First-principles data

formula	symmetry	method	hole eff. mass (directional harmonic avg.) [m_e]
ordered Mg$_{0.4}$Zn$_{0.6}$Se	I$\bar{4}$m2, No. 119	TM	0.378
BaSrBiVO$_{6}$	R3, No. 146	DFT-LDA	0.687